| Crystal | System | Method | Remark | Result |
|---|---|---|---|---|
| amorphous Al2O3 with 7.2 OH per nm² | reaction O-H* + Si(nPr)Cl3 → O-Si(nPr)Cl2* + HCl (Si(nPr)Cl3 = trichloro(propyl)silane), 1.11 nm² cell | r2SCAN+rVV10 | one patch of a glass that a learned potential made; other bonds change too; the slab has a lower form | dTS(H–Cl) of the bond formed in the reaction 1.78 Å; dTS(Si–O) of the bond formed in the reaction 1.69 Å; dTS(O–H) of the bond cleaved in the reaction 1.05 Å; dTS(Si–Cl) of the bond cleaved in the reaction 2.65 Å; lower limit on the imaginary-mode wavenumber at the TS 138 cm^-1; zero-point energy correction to the transition-state energy relative to the separated reactants 0.03 eV |
| silanol-terminated SiO2(101) in the α-cristobalite structure, αOH = 4.9 OH/nm² (single silanols only) | reaction O-BCl2* + H → O-BCl* + HCl (ligand's removal by a hydrogen atom; following O-H* + BCl3 → O-BCl2* + HCl; the grafted B is bonded to one O of the surface), lateral cell area of 1.63 nm² | r2SCAN+rVV10 | - | transition-state interatomic distance of the H–Cl bond made in the reaction 1.42 Å; d(B–Cl) at the TS (bond cleaved) 2.09 Å; minimum possible magnitude of the imaginary frequency at the saddle point 316 cm^-1 |